Computed values

## Nb2W3Mo3 in Immm
DFT (r2SCAN) results
interband ε2 (3 eV): 21
interband ε2 (5 eV): 24

## HgPdRh2O6 in Cmmm
DFT (r2SCAN) results
interband ε2 (3 eV): 11
interband ε2 (5 eV): 6.4

## ScZn2Ga3 in Cmmm
DFT (r2SCAN) results
interband ε2 (0.5 eV): 46
interband ε2 (0.75 eV): 27
interband ε2 (1 eV): 31
interband ε2 (1.25 eV): 39
interband ε2 (1.5 eV): 36
interband ε2 (2 eV): 40

## YbCuSb2 in P4/nmm
DFT (r2SCAN) results
interband ε2 (3 eV): 11
interband ε2 (5 eV): 7.8